Calculated properties

Within r2SCAN+U, Ca6AlCr3Si6O24 (C2/c, No. 15) is found to have an electrons per atom (filled shells, Al 3p) of 0.7, a band centre from the valence band top (filled shells, Al 3p) of -5.14 eV, an electrons per atom (filled shells, Cr 3d) of 4.1, a band centre from the valence band top (filled shells, Cr 3d) of -2.08 eV, an electrons per atom (filled shells, Si 3p) of 0.9 and a band centre from the valence band top (filled shells, Si 3p) of -4.89 eV.
Within r2SCAN+U+rVV10, Na2CuPdBr6 (P2_1/c, No. 14) is found to have an electrons per atom (filled shells, Cu 3d) of 9.7, a band centre from the valence band top (filled shells, Cu 3d) of -2.46 eV, an electrons per atom (filled shells, Pd 4d) of 8.7, a band centre from the valence band top (filled shells, Pd 4d) of -3.07 eV, an electrons per atom (filled shells, Br 4p) of 5.5 and a band centre from the valence band top (filled shells, Br 4p) of -2.67 eV.
Rb2TcCl6 (Fm-3m, No. 225) was studied in r2SCAN+rVV10, where its electrons per atom (filled shells, Rb 4p) equals 6.0, its band centre from the valence band top (filled shells, Rb 4p) equals -9.02 eV, its electrons per atom (filled shells, Tc 4d) equals 5.1, its band centre from the valence band top (filled shells, Tc 4d) equals -2.84 eV, its electrons per atom (filled shells, Cl 3p) equals 5.5 and its band centre from the valence band top (filled shells, Cl 3p) equals -2.09 eV.
LaMgPd2In4 (Amm2, No. 38) was studied in r²SCAN, where its electrons per atom (filled shells, In 5s) equals 1.1, its band centre from the Fermi level (filled shells, In 5s) equals -5.93 eV, its electrons per atom (filled shells, In 5p) equals 2.2 and its band centre from the Fermi level (filled shells, In 5p) equals -2.97 eV.